{"formula": "gas-phase dissociative electron attachment e⁻ + Co(vtms)(CO)2(NO) → Co(CO)2(NO)⁻ + SiMe3(vinyl)", "case": "vtms: vinyltrimethylsilane", "xc": "B2GP-PLYP-D3(BJ)//ωB97X-D3(BJ)", "remark": "not checked against measurements", "thermochemical threshold energy at 0 K [eV]": -0.30}